DFT results

At the SOGGA11 level, intermetallic BaPt2Cu2Au (space group Cccm, orthorhombic) (remark: doubtful: it includes the strain energy of another functional's geometry) shows a formation energy from the elements of -0.32 eV atom⁻¹.